Calculated properties

Q: What does r²SCAN+rVV10 give for P4/nmm BaHBr(001) on R-3m Ba2PCl(10-14)?
A: The work of separation per unit area is 0.56 J m⁻², the d_min (film–substrate) is 3.13 angstrom and the interface dipole Δ is 1.06 eV.

Task: estimate the r2SCAN meta-GGA result for PbSi3 on an a-HfO2 substrate (remark: a learned potential made the glass).
Answer: metal work function after separation from the dielectric 4.301 eV and work of adhesion Wad for rigid separation 1.103 J m⁻²

Q: What does r²SCAN with hybrid band edges give for amorphous Lu2Zr2O7 on GaN (remark: a learned potential made the glass)?
A: The hole barrier height is 1.139 eV.

Task: estimate the r²SCAN+rVV10 with HSE06 band edges result for the NiTe2/PtS2 monolayer contact (remark: this method failed a lab check: a barrier's change between two contacts, against spectra).
Answer: φBn 0.681 eV and φBp 1.969 eV

Q: What does r2SCAN meta-GGA give for an YZn/3C-SiC (001) stack?
A: The γ_int is 1.43 J m⁻².

Q: What does r2SCAN meta-GGA give for IrTe2 on Si(111)?
A: The γ_int is 0.12 J m⁻².

Task: estimate the r²SCAN with HSE06 band edges result for a Pt2Ge/GaSb (001) stack (remark: this method failed a lab check: a barrier's change between two contacts on one III–V crystal; this method failed a lab check: a barrier's change between two nitrides or other such compounds on Si or Ge).
Answer: φBn 0.42 eV and φBp 0.11 eV

Q: What does r²SCAN+rVV10 give for Fm-3m YH2(110) on Pmc21 InGaN2(100) [wurtzite (11-20)] (remark: this method failed a lab check: work of separation)?
A: The work of separation per unit area is 1.57 J m⁻².

Task: estimate the r²SCAN+rVV10 with HSE06 band edges result for Pmmn RuB2(100) on Pm-3m CsBr(110) (remark: this method failed a lab check: a barrier's change between two metals on one substrate).
Answer: φBn 2.62 eV and φBp 2.94 eV

Q: What does r²SCAN with HSE06 band edges give for Sr3Nb on an a-Al2O3 substrate (remark: a learned potential made the glass; doubtful)?
A: The φBp is 5.077 eV.

Task: estimate the r²SCAN+rVV10 result for the cubic Tm2O3 (110)/rhombohedral GeTe (11-20) interface.
Answer: work of separation per unit area 0.81 J m⁻², d_min (film–substrate) 1.86 angstrom and interface dipole Δ -1.77 eV

Q: What does HSE06 + spin-orbit coupling give for the Al0.375In0.625P/Al0.75In0.25P heterojunction, pseudomorphic on GaAs(001)?
A: The CBO (Al0.75In0.25P − Al0.375In0.625P) is -0.319 eV, the VBO (Al0.375In0.625P − Al0.75In0.25P) is 0.183 eV, the computed bandgap of Al0.375In0.625P is 2.185 eV and the computed bandgap of Al0.75In0.25P is 2.049 eV.

Task: estimate the r2SCAN meta-GGA result for amorphous SiO2/predominantly crystalline HfO2 with an oxide layer of 50% magnesium and 50% vanadium at 3.6×10¹⁴ cations/cm² (remark: a learned potential made the glass; this method failed its lab check).
Answer: ΔVt -0.188 V, thickness increase 1.318 angstrom and energy relative to the crystalline oxide, normalised per cation 0.086 eV

Task: estimate the r2SCAN meta-GGA result for a NiSi/Si (001) stack, with Hf segregated at the interface.
Answer: γ_int 1.13 J m⁻²

Task: estimate the r2SCAN meta-GGA result for a CaGe2/4H-SiC (000-1) stack.
Answer: γ_int 1.47 J m⁻²

Q: What does r²SCAN with HSE06 band edges give for an YCo3/ZnO (000-1) stack (remark: this method failed its lab check)?
A: The φBn is -0.04 eV and the φBp is 2.53 eV.

Q: What does r²SCAN+rVV10 give for Bi (0001) deposited on B-terminated aluminium diboride-structured TiB2 (0001)?
A: The interface separation energy is 1.34 J m⁻², the interfacial work of adhesion (bounded above by 2γ of the metal) is 0.62 J m⁻², the wetting angle θ is 0 degrees and the interface distance d_int is 2.33 angstrom.

Q: What does r²SCAN+rVV10 give for the trigonal Ti6O (0001)/cubic C (111) interface?
A: The d_min (film–substrate) is 2.08 angstrom.

Q: What does r²SCAN+rVV10 give for P-4m2 InGaP2(100) [zincblende (110)] on I-42d AgInS2(110) (remark: not checked against measurements)?
A: The VBO (InGaP2 − AgInS2) is 0.30 eV and the CBO (InGaP2 − AgInS2) is 0.90 eV.

Q: What does r²SCAN+rVV10 give for I-42d CuAlTe2(110) on F-43m ZnTe(110) (remark: this method missed its lab check)?
A: The CBO (CuAlTe2 − ZnTe) is 0.37 eV.

Task: estimate the r2SCAN meta-GGA result for a Rh2Ge/InAlP2 (001) stack.
Answer: γ_int 0.44 J m⁻²

Q: What does r²SCAN+rVV10 give for Pnma NdGaO3(001) on Cmce BaB2Se6(001)?
A: The work of separation per unit area is 0.48 J m⁻², the d_min (film–substrate) is 2.60 angstrom and the interface dipole Δ is -0.16 eV.

Task: estimate the r²SCAN+rVV10 with HSE06 band edges result for hexagonal Ti (0001) on a cubic AlP (111)A substrate (remark: this method failed a lab check: a barrier's change between two metals on one substrate).
Answer: φBn 0.53 eV and φBp 1.74 eV

Task: estimate the r²SCAN+rVV10 result for the rhombohedral PdCoO2 (0001)/orthorhombic SrCO3 (100) interface (remark: this method failed a lab check: work of separation).
Answer: work of separation per unit area 1.23 J m⁻²